Computed values

We ran HSE on Ba(N$_{3}$)Cl [I$\bar{4}$m2] and found that its calculated band gap is 5.4 eV.
We ran r²SCAN on Li$_{2}$ZnF$_{4}$ (lithium zinc fluoride) [I$\bar{4}$2m] (remark: without LO-TO splitting) and found that its highest zone-center phonon is 509 cm⁻¹.
When ZrTe2I2 [C2/m] is calculated with r2SCAN+rVV10, the density is 5.68 g/cm³, the energy above competing phases is 13 meV/atom and the cohesive energy is 3.63 eV/atom.
We ran r²SCAN on Sr$_{3}$Ta$_{2}$O$_{8}$ (strontium tantalum oxide) [Pm] and found that its density is 6.29 g/cm³, its energy above competing phases is 98 meV/atom and its cohesive energy is 6.60 eV/atom.
When KCu$_{2}$S$_{4}$ (potassium copper sulfide) [P$\bar{4}$m2] is calculated with r²SCAN, the volume is 25 Å³ per atom.
When the Cu-Hg compound CuHg [Pnma] is calculated with r²SCAN, the formation energy is 0.2 eV per atom.
When BaMo$_{2}$As$_{2}$ (barium molybdenum arsenide) [Cm] is calculated with r2SCAN+rVV10, the density is 6.09 g/cm³, the energy above competing phases is 39 meV/atom, the cohesive energy is 4.74 eV/atom and the states at Fermi level is 0.48 per eV per atom.
When Pb4ZnO5 [I-4] is calculated with r²SCAN, the volume is 19 Å³ per atom.
We ran r²SCAN on Na$_{2}$WO$_{4}$ (sodium tungsten oxide) [Fd$\bar{3}$m] (temperature: 300) and found that its lattice thermal conductivity in its best direction at 300 K by the Boltzmann equation in r2SCAN is 2.42 W/(m K), its mean lattice thermal conductivity with one isotope of each element at 300 K by the Boltzmann equation in r2SCAN is 2.45 W/(m K), its share of the heat-carrying phonons' scattering that is by four-phonon collisions at 300 K by the Boltzmann equation in r2SCAN is 11 % and its free path beyond which half of the heat is carried at 300 K by the Boltzmann equation in r2SCAN is 11.0 nm.
When CsHgCl$_{3}$ (cesium mercury chloride) [P4/mbm] is calculated with an optimally tuned hybrid (PBE-based), the tuned share of exact exchange at short range is 42.0 % and the spread of the Wannier function that it's tuned on is 1.33 Å².
We ran r²SCAN on perovskite CaHfO$_{3}$ (remark: without LO-TO splitting) and found that its highest zone-center phonon is 794 cm⁻¹.
When CdIn$_{2}$Te$_{3}$Se [P1] is calculated with HSE, the calculated band gap is 1.6 eV.